Compound	System	Theory	Remark	Reaction energy of the ligand's uptake [eV]
amorphous Al2O3 with 7.2 F per nm²	reaction Al* + pyridine(g) → Al(py)* (py = pyridine) at a top Al atom (originally bonded to 2 O and 2 F), 1.11 nm² cell	rev-vdW-DF2//r2SCAN+rVV10	not checked against measurements; one patch of a glass that a learned potential made; the surface is metastable, as it has a lower form	-1.79
α-AlF₃ (011̄2) surface with one additional AlF₃ unit on it	reaction AlH* + F* + H2(g) → AlH2* + HF(g) at the added Al atom (originally bonded to 5 F), in-plane supercell area: 1.92 nm2	RPBE//r2SCAN+rVV10	not checked against measurements; a state may be metastable	1.87
chlorinated monoclinic HfO₂(1̄11) surface at a Cl coverage of 9.2 nm⁻²	reaction HfH2* + Cl* + H2(g) → HfH3* + HCl(g) at a top Hf atom (originally bonded to 4 O and 3 Cl), in-plane supercell area: 1.31 nm2	r2SCAN+rVV10	not checked against measurements; includes the strain of a crowded layer; may include a rearrangement of the surface	0.26